Calculated properties

| Formula | System | Theory | Remark | In 1s XPS binding energy shift (initial-state approximation) referenced to the mean of all In sites in the defect-free film [eV] | Initial-state contribution to the In 1s binding energy shift, referenced to the same atom with no defect present [eV] |
|---|---|---|---|---|---|
| amorphous In-Ga oxide (In:Ga = 3:1) | In atom (with a share of the trapped electrons; neighbours O at 2.12, 2.15, 2.18, 2.22 and 2.61 Å; nearest metal Ga at 2.61 Å; 3.73 Å from the defect) at interstitial H (charge -1; as a hydroxyl; nearest metals Ga at 2.3 Å, In at 2.4 Å, Ga at 2.6 Å, In at 2.6 Å and In at 3.4 Å) | r²SCAN | not checked against measurements; a learned potential made the glass; it may ionize in a larger cell; metals trap two of the electrons, and in HSE06 such forms are almost never as stable as charge +1; without the cell's charged background, about 0.2 eV higher per unit of positive charge; with the core hole its sign may differ | -0.15 | -0.12 |
| indium zinc oxide (amorphous, 5 In per 1 Zn) | In atom (bonded to 5 O; to 6 O without the defect; 4.00 Å from the defect) at interstitial H (charge -1; as a hydroxyl; nearest metals Zn at 2.2 Å, In at 2.4 Å, In at 2.5 Å, In at 2.7 Å and In at 3.1 Å) | r²SCAN | not checked against measurements; a learned potential made the glass; the structure isn't a minimum in HSE06; it may ionize in a larger cell; metals trap two of the electrons, and in HSE06 such forms are almost never as stable as charge +1; includes a lasting rearrangement of the glass; without the cell's charged background, about 0.2 eV higher per unit of positive charge; with the core hole its sign may differ | 0.15 | 0.28 |